{"formula": "β-Si3N4", "case": "carbon incorporated on the silicon sublattice (C_Si), charge -3, spin 1/2, about C1 symmetry, nucleus: N with 3 Si at 1.66 to 1.89 Å, 2.51 Å from the atom with the most spin", "xc": "HSE06", "remark": "this charge is never the stable one", "a_iso(¹⁴N) [MHz]": 8.23, "¹⁴N anisotropic hyperfine constant b (A∥ = a + 2b) [MHz]": 2.01, "¹⁴N quadrupole coupling constant e²qQ/h [MHz]": -2.02, "quadrupole asymmetry parameter": 0.34, "local spin population from Voronoi analysis [electrons]": 0.035, "l = 0 projected spin population in the atom's PAW sphere [electrons]": 0.003}